Computed values

Crystal; Space group; System; Theory; Remark; E_vac − E_VBM [eV]
CuPtF6; P-1; (01-1) surface, ending in half a plane of F over half a plane of F and 2 F, from the bulk band edges; HSE06; -; 9.59
AlTl2F5(1 0 0) surface; Cmcm; terminated by half a plane of Tl, with F beneath, from the bulk band edges; HSE06; -; 6.63
TiHfO4(1 0 -1) surface; P2/c; O-terminated, with HfTiO2 beneath, from the bulk band edges; r²SCAN; -; 6.75
CuI2O6(0 0 1) surface; P2_1/m; terminated by 2 O, with I beneath, from the bulk band edges; HSE06; -; 7.28
CdAg2SiTe4(1 1 2) surface; I-42m; terminated by 2 Te, with Te beneath, from the bulk band edges; HSE06; -; 5.64
DySI(0 1 3) surface; Pmmn; I-terminated, with Dy, I, S, S and Dy beneath, from the bulk band edges; HSE06; 4f levels left out; 6.98
Bi2Se3O9(1 0 -1) surface; P2_1/c; O-terminated, with O and 2 Se beneath, from the bulk band edges; HSE06; -; 7.27
RuSnTe(0 1 0) surface; P2_1/c; Sn-terminated, with Te beneath, from the bulk band edges; HSE06; -; 5.25
Sc4Ba3O9(0001) surface; R-3m; Sc-terminated, with 3 O beneath, from the bulk band edges; r²SCAN; -; 2.30
tetragonal ZnF2(1 1 0) surface; -; F-terminated, with Zn2F2 beneath, from the bulk band edges; r²SCAN; -; 9.00
AuSbTe; C2/c; (110) surface, ending in AuTe over Sb, from the bulk band edges; HSE06; -; 4.92
U(P2S6)2; I41/a; (101) surface, ending in 2 S over S and P, from the bulk band edges; r2SCAN+rVV10; -; 6.30